{"formula": "Nb4HfN5(100) surface", "sg": "I4/m", "case": "14.1 Å slab", "xc": "DFT (PBEsol)", "work function φ [eV]": 3.31}
{"formula": "L10 PtCo", "sg": "P4/mmm", "case": "Ta dopant on a Co site, 1/16 substitution", "xc": "PET-OMat-S (machine-learned potential)", "ΔE_sub [eV]": -1.70}
{"formula": "Hg6CdSeTe6", "sg": "Imm2", "case": "neutral Se antisite on the Hg site (site 3 of 3), 28-site supercell", "xc": "HSE06 hybrid DFT", "calculated max. energy gap near EF [eV]": 0.523, "calculated HOMO-LUMO gap [eV]": 0.523}
{"formula": "Ba2Ir3O9", "sg": "I23", "case": "N substituting for O (site 1 of 2), 1 in 18", "xc": "r2SCAN meta-GGA", "N(E) within ~0.4 eV of EF [states/eV per atom]": 0.521}